Formula	Symmetry	Theory	Remark	Enthalpy of mixing ΔH$_{mix}$ from the Cmc21 end members MgCd$_{2}$SSe$_{2}$ and MgZn$_{2}$SSe$_{2}$ [meV atom⁻¹]
triclinic Mg$_{2}$Zn$_{3}$CdS$_{2}$Se$_{4}$	P1	r²SCAN+SOC	doubtful: it includes the strain energy of another functional's geometry	3.975